Simulation summary

| formula | space group | system | functional | remark | total magnetic moment per atom [Bohr magnetons per atom] |
|---|---|---|---|---|---|
| Co6MnTi | P4/mmm | under biaxial strain of +1.5% in the (001) plane, other dimensions fixed | PBEsol | doubtful | 0.3 |
| CoB2O4 | C2/c | spins 90° spiral | LDA | - | 0.0 |
| AgSnZnMnSe4 | C2 | spins parallel | HSE06 | - | 0.5 |
| Ni3Mg5O8 | R-3m | parallel spin configuration | B3LYP | - | 0.4 |